{"compound": "AgInS₂", "space_group": "P3m1, trigonal", "system": "on the lattice of AgInSe2", "method": "LDA", "remark": "doubtful", "mean Fermi speed [10⁵ m/s]": 2.311}
{"compound": "AgNi", "space_group": "R-3m, rhombohedral", "method": "WC", "mean Fermi speed [10⁵ m/s]": 3.070}